DFT results

Calculations on a free-standing (111) film of 5 cation layers cut from cubic P-43m HfO2 (bare, held to its symmetry) with r2SCAN on r2SCAN+rVV10 geometries (remark: not checked against measurements) yield a bulk energy difference ΔE, parent phase minus monoclinic (P21/c) phase of 176.4 meV per cation.

With r2SCAN+rVV10//rev-vdW-DF2, we obtain for Ru(10-11) with adsorbed C2H4 (remark: the same calculation in rev-vdW-DF2 missed its lab check) an adsorbate binding energy (negative = attractive) of -1.90 eV and an energy of formation from CH4(g) and H2(g) of 0.71 eV.

Calculations on a C atom (in C16H36MgN4; bonded to 2 N and C; one of 2 alike) of reacted bis(N,N'-diisopropylacetamidinato)magnesium (turned into C16H36MgN4 (with H2 from the slab, on O)) on SiO2(101) (α-cristobalite, single SiOH: 4.9 nm⁻²) (coverage 0.61 per nm²) with r2SCAN ΔSCF on r2SCAN+rVV10 geometries (remark: not checked against measurements; other products may be lower) yield a core-level C 1s binding-energy shift (relative to C bonded to 2 N and C in gaseous Mg(iPr-amd)2) of 1.44 eV, an initial-state part of the C 1s shift (relative to C bonded to 2 N and C in gaseous Mg(iPr-amd)2) of 1.96 eV and a final-state (screening) part of the C 1s shift (relative to C bonded to 2 N and C in gaseous Mg(iPr-amd)2) of -0.52 eV.

Calculations on the reaction [C4H9O3P]H* + MoOCl4 → [C4H9O3P]MoOCl3* + HCl at a full inhibitor layer of butylphosphonic acid (bound by BuPO3H2 → PC4H10O3* + ½ H2; 5.6 per nm²), less one molecule per cell, on bare TiN(100) (1.78 nm² cell, gas at 10 Pa) with transition-state theory on optB88-vdW//r2SCAN+rVV10 (remark: not checked against measurements; each molecule is taken to wait as the bound ion; the adsorbed precursor is ionized, so this holds only at about one per cell; with estimated vibrations) yield an Arrhenius activation energy referenced to the adsorbed state at 400 °C of 1.59 eV and a log10 of the rate constant from the adsorbed state in s⁻¹ at 400 °C of -1.0.